Computed values

[DFT-r2SCAN] Ru3MoV4 [Pmmm]: spin wave stiffness D = 1610 meV Å², exchange stiffness constant = 8.2 pJ/m
[a dielectric-dependent hybrid+SOC] KNbO3/LaScxLu1−xO3 (x = 0.75) (substrate: KNbO3(001)) (remark: the hole barrier from the first layer into the second missed its lab check): valence band lineup (KNbO3 measured from LaSc0.75Lu0.25O3) = -0.064 eV
[DFT-r2SCAN] BiSc4Sb2 [I-42d]: Curie temperature (Tc) = 478 K
[DD-RSH-CAM] Al4CdSb4S [R3m], S vacancy (V_{S}): (2+/0) thermodynamic transition level above the valence band edge = 0.15 eV, (2+/0) thermodynamic transition level below the conduction band edge = 1.30 eV
[DFT-r2SCAN] Ca2PaIr2 [C2/c], 193Ir Mössbauer spectrum: Mössbauer quadrupole splitting of iridium = 3.25 mm/s, electric field gradient Vzz at Ir = 18.8 ×10²¹ V/m², quadrupole asymmetry parameter for iridium = 0.87
[r2SCAN+rVV10 and r2SCAN] ZnBa2Se3 [Pnma]: hole effective mass including the polaron correction = 1.5 m_e
[HSE06+SOC] Cd0.875Mg0.125S0.875Te0.125/In0.1875Al0.8125P0.5Sb0.5 (substrate: InP(110)) (remark: this method failed a lab check: barrier for electrons): conduction band lineup (In0.1875Al0.8125P0.5Sb0.5 measured from Cd0.875Mg0.125S0.875Te0.125) = 0.804 eV
[r2SCAN with HSE06 band edges] Bi2SrO6 [P-31m], W on the Bi site (W_{Bi}), chemical potentials set by the host's decomposition products: formation energy in the +1 charge state with the Fermi level at the valence band maximum = -1.03 eV
[DFT-r2SCAN] AuTi3N [Cmcm], 197Au Mössbauer resonance: Mössbauer quadrupole splitting of gold = 2.99 mm/s, electric field gradient Vzz at Au = 27.6 ×10²¹ V/m², quadrupole asymmetry parameter for gold = 0.38
[DFT-r2SCAN] ScP3O9 (scandium metaphosphate) [Cc], calculated at 300 K: frequency below which phonons contribute 50% of κL in 100 nm grains = 64 cm⁻¹, frequency below which phonons contribute 90% of κL in 100 nm grains = 344 cm⁻¹
[DFT-r2SCAN] TiAsO4F [C2/c]: rms displacement of O along the a axis at 298 K = 0.101 Å, root mean square displacement (RMSD) of O along the crystallographic b axis at 298 K = 0.095 Å, root mean square atomic displacement (O, ∥ c, 298 K) = 0.099 Å, rms displacement of F along the a axis at 298 K = 0.115 Å, root mean square displacement (RMSD) of F along the crystallographic b axis at 298 K = 0.109 Å, root mean square atomic displacement (F, ∥ c, 298 K) = 0.115 Å
[DFT-r2SCAN] Ba2PdIr3O12 [R-3m], 193Ir Mössbauer spectrum: Ir IS vs. Ir metal = 0.47 mm/s, Mössbauer quadrupole splitting of iridium = -4.45 mm/s, electric field gradient Vzz at Ir = -27.2 ×10²¹ V/m², quadrupole asymmetry parameter for iridium = 0.61
[r2SCAN+SOC] Rh2FeMg [P4/mmm]: Fe orbital magnetic moment (spin quantization axis along c) = 0.061 Bohr magnetons, Rh orbital magnetic moment (spin quantization axis along c) = 0.045 Bohr magnetons, Fe orbital moment for magnetization along the a axis = 0.052 Bohr magnetons, Rh orbital moment for magnetization along the a axis = 0.043 Bohr magnetons
[r2SCAN+SOC] CoY2P [Amm2]: Co orbital magnetic moment (spin quantization axis along c) = 0.069 Bohr magnetons
[DFT-r2SCAN] hollandite Ru4KO8: lowest magnon velocity = 30 km s⁻¹
[r2SCAN+rVV10] AuRb4HBr2 [P2/m]: electric field gradient Vzz at Au = 1.95 ×10²¹ V/m², quadrupole asymmetry parameter for gold = 0.63, magnitude of the Au quadrupole coupling constant = 25.8 MHz, Au NQR frequency ν_NQR (highest line) = 13.7 MHz, quadrupole asymmetry parameter for hydrogen = 0.10
[r2SCAN+U] IrCrF6 [R-3]: magnitude of the Ir quadrupole coupling constant = 28.8 MHz, Ir NQR frequency ν_NQR (highest line) = 14.4 MHz
[r2SCAN+SOC] TiMnNi2Ir2Al2 [P-4m2]: magneto-crystalline anisotropy energy density K_MCA = 0.11 MJ/m³, anisotropy energy E_ani = 0.025 meV per magnetic atom
[HSE06+SOC] Nb2CuSrO6F [I-4m2]: thermoelectric power of the undoped crystal parallel to the a axis at 600 K = -1032 uV/K
[DFT-r2SCAN] SrCa2Ag [P4/mmm]: bulk resistivity times mean free path along the axis where the product is largest = 60.6 ×10⁻¹⁶ Ω m²
[DFT-r2SCAN] AlLa2Ge [Amm2]: first-neighbor distance r(Al–Ge) = 2.62 Å, first-neighbor distance r(La–Ge) = 3.23 Å, first-neighbor distance r(La–Al) = 3.24 Å
[r2SCAN+SOC] Ni3MnSr2As4 [P-4m2]: Mn orbital magnetic moment (spin quantization axis along c) = 0.015 Bohr magnetons, Mn orbital moment for magnetization along the a axis = 0.016 Bohr magnetons
[DFT-r2SCAN] Sn2AuAgLa2 [P3m1], 197Au Mössbauer resonance: Mössbauer quadrupole splitting of gold = 1.94 mm/s, electric field gradient Vzz at Au = 18.3 ×10²¹ V/m², quadrupole asymmetry parameter for gold = 0.00
[r2SCAN+rVV10] F-43m CdS (111)A deposited on R3m Sb2TeSe2 (0001): interfacial dipole shift = 0.46 eV
[r2SCAN+rVV10 and r2SCAN] ScPSe2S2 [P-1]: effective mass of the electron polaron = 1.2 m_e
[DFT-r2SCAN] NiSr6Ba8 [R-3]: magnitude of the Ni quadrupole coupling constant = 2.41 MHz, Ni NQR frequency ν_NQR (highest line) = 1.21 MHz
[r2SCAN with HSE06 band edges] triclinic tungstic oxide, W self-interstitial (W_{i}), growth conditions giving the lowest defect formation energy (remark: further charges may be stable): formation energy in the +6 charge state with the Fermi level at the valence band maximum = -14.02 eV
[r2SCAN+rVV10] PtBa8S3I4 [R-3m]: N(EF) with SOC = 0.46 per eV per atom
[r2SCAN with HSE06 band edges] Sc2(CN2)3 (scandium carbodiimide) [R-3c], N self-interstitial (N_{i}), chemical potentials set by the host's decomposition products: formation energy in the +1 charge state with the Fermi level at the valence band maximum = 0.84 eV
[HSE06+SOC] Al2Ca3P4 [C2/c]: Seebeck coeff. (intrinsic, 2nd most conductive direction, 900 K) = 150 uV/K, zero-doping Seebeck coefficient at 900 K in the third most conductive principal direction = -145 uV/K
[r2SCAN with HSE06 band edges] alpha-BaHfP2O8, Al on the Hf site (Al_{Hf}), growth conditions giving the lowest defect formation energy (remark: further charges may be stable): formation energy in the 0 charge state with the Fermi level at the valence band maximum = 1.19 eV, formation energy in the -1 charge state with the Fermi level at the valence band maximum = 3.04 eV
[DFT-r2SCAN] AuPdNiSc [I-4m2], 197Au Mössbauer resonance: Mössbauer quadrupole splitting of gold = -2.70 mm/s, electric field gradient Vzz at Au = -25.4 ×10²¹ V/m², quadrupole asymmetry parameter for gold = 0.00